Crystal	Space group	Case	Theory	Remark	Result
ZrSc2CaO6	R3, #146	-	HSE06	-	ε_∞ 3.89; index of refraction 1.97; optical birefringence 0.059; below-gap reflectance 0.107; electronic part of the polarisability (α_el) 14.6 Å³ per formula unit
CuYO3	Pbcm, #57	-	r²SCAN	-	vibrational free energy at 50 K 67 meV per atom; vibrational free energy at 100 K 65 meV per atom; vibrational free energy at 200 K 57 meV per atom; vibrational free energy at 298 K 42 meV per atom; vibrational free energy at 600 K -42 meV per atom; vibrational free energy at 1000 K -208 meV per atom
Zr2La2O5Se2	I4/mmm, #139	-	r²SCAN	-	r.m.s. amplitude of thermal vibration of Se along the c-axis at T = 298 K 0.085 angstrom; square root of the mean-square displacement (MSD) of Se along an axis normal to c at 298 K 0.077 angstrom
RhBO3	R-3c	-	r²SCAN	-	ε_∞ 6.91; lattice contribution to the static dielectric constant 1.58; index of refraction 2.63; optical birefringence 0.130; below-gap reflectance 0.201; electronic part of the polarisability (α_el) 7.13 Å³ per formula unit
1T-rhodium ditelluride	-	-	r²SCAN+rVV10	-	thermal pressure coefficient along the a axis at 300 K 2.1 MPa/K; b-axis thermal pressure coefficient at 300 K 2.1 MPa/K; thermal pressure coefficient along the c axis at 300 K 1.9 MPa/K
Ca2ZnAsP	Cmc21	at 600 K	r²SCAN	-	Λ_median of heat-carrying phonons 11 nm; median heat-carrier speed 2.7 km/s; median relaxation time of heat-carrying phonons 3.6 ps
Ga2SrSe2S2	Cccm, #66	300 K	r²SCAN+rVV10	-	lattice thermal conductivity 3.1 W/m-K; isotopically pure lattice thermal conductivity 3.2 W/m-K; polycrystalline lattice thermal conductivity (100 nm grain size) 2.1 W/m-K; lattice thermal diffusivity 2.0 mm²/s; isochoric heat capacity per unit volume 1.54 MJ/(m³ K); heat-capacity-weighted anharmonic linewidth-to-frequency ratio in percent 1.7
PtGeO4	C2/m	-	r²SCAN+rVV10	without LO-TO splitting	highest Γ-point phonon frequency 635 cm-1